Calculated properties

clean Si(001)-(2×1) surface, band of the Si-H stretch of SiH bonded to three Si (one mode per cell) at the reacting site after the step Ge2H6(g) → Ge2H5* + H* (at neighbouring atoms of two dimers in one row (bare Si and bare Si)), in-plane cell area of 2.4 nm² by r2SCAN+rVV10 (remark: the product may have lower forms) => harmonic vibrational wavenumber ν̃ 2137 1/cm, ν_anh (Morse estimate) 2056 1/cm, harmonic wavenumber after deuteration (H → D) 1538 1/cm
α-quartz SiO2(10-10) with 7.6 vicinal silanols per nm², band of the O-H stretch of weakly hydrogen-bonded OH bonded to Si (5 modes per cell), in-plane cell area of 1.3 nm² by r2SCAN+rVV10 (remark: such values missed their lab check in r2SCAN+rVV10) => harmonic vibrational frequency (intensity-weighted average) 3628 1/cm, harmonic wavenumber after deuteration (H → D) 2644 1/cm